First-principles data

[DFT-PBEsol] CsCl-type YRh, (110) facet, 12.0 Å film: density of states within about 0.2 eV of the Fermi level = 0.652 states/eV per atom
[DFT (LDA)] GeSiC in C2/m, No. 12, (010) facet, 6.9 Å film: density of states within about 0.2 eV of the Fermi level = 0.259 states/eV per atom
[DFT-PBEsol] LaCoAl4 intermetallic in Pmma, No. 51, (001) facet, 6.9 Å film: density of states within about 0.2 eV of the Fermi level = 0.897 states/eV per atom
[DFT-PBEsol] LaGa2 intermetallic, (10-11)-oriented film, about 9 Å thick, with Ag for the outermost Ga: density of states within about 0.2 eV of the Fermi level = 0.892 states/eV per atom
[r2SCAN+D3(BJ)] Ca2CuO2Br2 in I4/mmm, No. 139, freestanding sheet, 3 layers: density of states within about 0.2 eV of the Fermi level = 0.117 states/eV per atom
[DFT-PBE] Y3Au2, (100) film, about 8 Å thick, with Ag for the outermost Au: density of states within about 0.2 eV of the Fermi level = 1.226 states/eV per atom
[DFT (LDA)] bcc In, (110) facet, 7.9 Å film (remark: doubtful): density of states within about 0.2 eV of the Fermi level = 0.442 states/eV per atom
[AM05] RuO2 in P42/mnm, (100) surface, 8.9 Å film: density of states within about 0.2 eV of the Fermi level = 0.559 states/eV per atom
[DFT-PBEsol] W3Mo intermetallic in P2_1/m, No. 11, (010) facet, 8.9 Å film: density of states within about 0.2 eV of the Fermi level = 0.743 states/eV per atom
[AM05] LiVO2 in R-3m, (11-20) surface, 5.5 Å film: density of states within about 0.2 eV of the Fermi level = 0.098 states/eV per atom
[DFT-r2SCAN] TiNbAlC (titanium niobium aluminum carbide) in P-6m2, No. 187, (11-20) facet, 7.7 Å film: density of states within about 0.2 eV of the Fermi level = 0.530 states/eV per atom
[DFT-PBE] Ti2AuCu in P4mm, (110) surface, 6.8 Å film: density of states within about 0.2 eV of the Fermi level = 1.028 states/eV per atom
[DFT (LDA)] AlCu intermetallic in C2/m, No. 12, (100) facet, 17.3 Å film: density of states within about 0.2 eV of the Fermi level = 0.320 states/eV per atom
[DFT-PBEsol] BaMg2Tl intermetallic in Fm-3m, No. 225, (110) facet, 10.8 Å film (remark: doubtful): density of states within about 0.2 eV of the Fermi level = 0.663 states/eV per atom
[r2SCAN+SOC] NaTl in Fd-3m, (001) surface, 13.4 Å film (remark: doubtful): density of states within about 0.2 eV of the Fermi level = 0.422 states/eV per atom
[PBEsol+D3] PbGe (lead germanide) in F-43m, No. 216, (110) facet, 11.4 Å film (remark: doubtful): density of states within about 0.2 eV of the Fermi level = 0.253 states/eV per atom
[WC] hcp Pb, (0001) facet, 8.8 Å film: density of states within about 0.2 eV of the Fermi level = 0.933 states/eV per atom
[DFT-r2SCAN] SrCu2As2 (strontium copper arsenide) in I4/mmm, No. 139, (100) facet, 8.3 Å film: density of states within about 0.2 eV of the Fermi level = 0.259 states/eV per atom
[DFT-PBE] MoP2 (molybdenum phosphide) in Cmc2_1, No. 36, (100) facet, 9.4 Å film: density of states within about 0.2 eV of the Fermi level = 0.578 states/eV per atom
[DFT-PBE] WGeSi, (110)-oriented film, about 12 Å thick, with Ta for the outermost Ge: density of states within about 0.2 eV of the Fermi level = 0.512 states/eV per atom
[DFT-r2SCAN] β-AuSe in C2/m, No. 12, (010) facet, 7.5 Å film: density of states within about 0.2 eV of the Fermi level = 0.468 states/eV per atom
[RPBE] TiNbSi4 (titanium niobium silicide) in Amm2, No. 38, (010) facet, 3.5 Å film: density of states within about 0.2 eV of the Fermi level = 0.952 states/eV per atom
[MS2] hcp Al in P63/mmc, (0001) surface, 7.0 Å film (remark: doubtful): density of states within about 0.2 eV of the Fermi level = 0.301 states/eV per atom
[DFT (LDA)] MoReS4 (molybdenum rhenium sulfide) in Cm, No. 8: density of states within about 0.2 eV of the Fermi level = 0.437 states/eV per atom